1. InNi2Sb (Pmn21, no. 31), (100) surface plane, 3.8 Å thin film: PET-OMat-S (machine-learned potential) surface energy 0.78 J/m2